First-principles data

We ran r2SCAN+rVV10 on the reaction B-O + HF → B-F + H-O of one molecule with one B-O bond in borophosphosilicate glass (Si$_{28}$B$_{6}$P$_{4}$O$_{75}$, B:P:Si = 3:2:14) (at one 1.36 Å bond picked as typical, with the attacked B bonded to 3 O, and the leaving O to 1 B and 1 Si at an angle of 124° to the bond, before the molecule comes) (remark: the glass is a bond-switching model) and found that its Bader charge on the attacked B atom is 2.43 e and its net atomic charge of the leaving O from Bader analysis is -1.62 e.
When tmeda adsorbed on Si-terminated NiSi2(111) (tmeda: tetramethylethylenediamine) is calculated with optB88-vdW//rev-vdW-DF2 (remark: the same calculation in rev-vdW-DF2 missed its lab check), the adsorption energy (negative values indicate binding) is -1.59 eV and the energy of formation from CH$_{4}$(g), NH$_{3}$(g) and H$_{2}$(g) is 4.12 eV.
We ran transition-state theory on optB88-vdW//r2SCAN+rVV10 on the reaction [C4H9S]* + MoOF4 → F* + [C4H9S]MoOF3* at a full inhibitor layer of butanethiol (bound by BuSH → C4H9S* + ½ H2; 5.9 per nm²) on clean molybdenum (110) surface (at a gas pressure of 10 Pa, in a 1.54 nm² simulation cell) (remark: not checked against measurements; from a constrained structure, not a true saddle; the adsorbed precursor is ionized, so this holds only at about one per cell; the top may be a constrained point on the way into the layer; with estimated vibrations) and found that its log10 of the forward rate constant from the adsorbed state (s⁻¹) at 400 °C is 1.3.
We ran DFT-PBEsol on N lattice sites left vacant at random in TaN (tantalum nitride) (space group Fm-3m, No. 225) (24% of N sites, equivalent to 12.0 per 100 total lattice sites) (remark: the perfect host distorts too; part may come from the host's own distortion) and found that its rms displacement u$_{rms}$ of atoms from their lattice sites is 0.11 Å and its largest principal strain against the perfect crystal at equal volume (in any cell, uncertain by up to 2 points) is 0.7 %.
When the Al_Sc defect in the topmost plane of the Sc-terminated (010) surface of ScSi (axes c < a < b) is calculated with rev-vdW-DF2 (remark: this method missed its lab check on pure metals), the substitution energy of Al for Sc relative to bulk Al and bulk Sc is 1.91 eV.
When the reaction H* + H* → H2(g) (recombinative desorption) at the two atoms of one dimer (Si-H and Ge-H) on otherwise Cl-covered Si(001)-2×1 (2.36 nm² cell) is calculated with transition-state theory on ωB97M-V//r2SCAN+rVV10 (remark: r2SCAN+rVV10 missed its lab check on barriers; a higher saddle may lie on the way; other bonds change too; the surface rearranged as it relaxed), the log10 of the rate coefficient for crossing the barrier, in s⁻¹, at 400 °C is -4.8, the log10 of the rate coefficient for crossing the barrier, in s⁻¹, at 600 °C is -0.6, the log10 of the rate coefficient for crossing the barrier, in s⁻¹, at 800 °C is 2.1 and the log10 of the rate coefficient for crossing the barrier, in s⁻¹, at 1000 °C is 3.9.
When Mo(CO)6 adsorbed on a full inhibitor layer of butylphosphonic acid (bound by BuPO3H2 + OH* → PC4H10O3* + H2O; 3.4 per nm²) on amorphous SiO$_{2}$ surface bearing 4.1 OH groups per nm² (cell footprint 1.45 nm²) is calculated with transition-state theory on rev-vdW-DF2//r2SCAN+rVV10 (remark: not checked against measurements; one patch of a glass that a learned potential made; the slab has a lower form; with estimated vibrations), the Arrhenius activation energy of molecular desorption at 250 °C is 0.43 eV, the base-10 logarithm of the rate constant for desorption of the intact molecule in s⁻¹ at 150 °C is 11.3, the base-10 logarithm of the rate constant for desorption of the intact molecule in s⁻¹ at 250 °C is 12.3 and the base-10 logarithm of the rate constant for desorption of the intact molecule in s⁻¹ at 350 °C is 12.9.
We ran PBEsol on r2SCAN geometries on the platinum interstitial (Pt$_{i}$) in ZrN (zirconium nitride) (space group Fm-3m, No. 225) (remark: not checked against measurements; it pushes an atom of N off its site) and found that its solution energy of Pt relative to bulk Pt is 8.53 eV.
When the etch step *Ru + *Cl → RuCl(g) (the Ru is an adatom, and takes Cl from the terrace) on Ru(0001) with a terrace Cl density of 1.0 per nm² (simulation cell with a 1.01 nm² cross-section parallel to the surface) is calculated with RPBE//r2SCAN+rVV10 (remark: not checked against measurements; a structure isn't fully relaxed; its electronic state is in doubt), the surface reaction energy before product desorption is 0.27 eV.
When CH$_{3}$CCH(ads) → CH$_{3}$CC(ads) + H(ads) on Al-terminated RuAl(100) is calculated with rev-vdW-DF2, the r(C···H) of the scissile bond in the transition structure is 1.78 Å, the TS imaginary mode frequency with a frozen slab (absolute value) is 656 cm^-1, the net QTAIM charge on the adsorbate in the transition state is -1.86 e and the change in forward activation energy on including zero-point energy is -0.15 eV.
We ran transition-state theory with Eckart tunneling on ωB97M-V//ωB97X-D3(BJ) on the gas-phase protolysis NiCp2 + CH3OH → Ni(CH3O)Cp + CpH (remark: this method missed its lab check on rates) and found that its high-pressure-limit log₁₀(reaction efficiency per collision) at 100 °C is -17.8, its high-pressure-limit log₁₀(reaction efficiency per collision) at 200 °C is -14.9, its high-pressure-limit log₁₀(reaction efficiency per collision) at 300 °C is -13.1 and its high-pressure-limit log₁₀(reaction efficiency per collision) at 400 °C is -11.8.
We ran B2GP-PLYP-D3(BJ)//ωB97X-D3(BJ) on the gas-phase dissociative electron attachment e⁻ + ZrCp(NH2)2 → Zr(NH2)2⁻ + Cp (remark: not checked against measurements; spin-contaminated) and found that its thermochemical threshold at 0 K is 4.28 eV.
We ran ωB97M-V//r2SCAN+rVV10 on the reaction Ni(OCH3)* + Cl* → Ni vacancy + NiCl(OCH3)(g) at a top Ni atom (originally bonded to 5 Cl) on NiCl$_{2}$ (10-14) surface (simulation cell with a 1.44 nm² cross-section parallel to the surface) (remark: not checked against measurements) and found that its desorption energy of the etching product is 3.90 eV.
We ran optB86b-vdW on r2SCAN geometries on solute Ti atoms in Cu (copper) (space group Fm-3m, No. 225) (remark: the same calculation in r2SCAN missed its lab check on differences between solutes) and found that its equilibrium activation energy for diffusion by the vacancy mechanism, relative to its most stable site is 1.77 eV.
When the [011]-oriented step edge on the (100) face of TiN (titanium nitride) (space group Fm-3m, No. 225) (single-height step on vicinal (7 -1 1) with 10.4 Å wide terraces, no reconstruction, PBEsol lowest-energy edge at midpoint chemical potentials, minimum coordination number 3 at N, 0.5 extra N atoms per repeat unit with respect to the bulk and terraces) is calculated with r2SCAN+rVV10 on rescaled PBEsol geometries (remark: such dipoles came out smaller than the few measured ones), the step-induced dipole moment μ per edge repeat (μ > 0 lowers the work function) is -0.613 D.
When hydrogen interstitial near the heterointerface of an amorphous SiO$_{2}$ film on amorphous InGaZnO$_{4}$ (site in a-SiO$_{2}$ at 4.1 Å from interface no. 2, bound to 1 O in the +1 state and to 1 Si in the -1 state) is calculated with DFT-HSE06 (remark: one site in one model; not converged with the cell's size; this method missed its lab check), the U_eff = E(q+1) + E(q−1) − 2E(q) at q = 0 is -2.28 eV.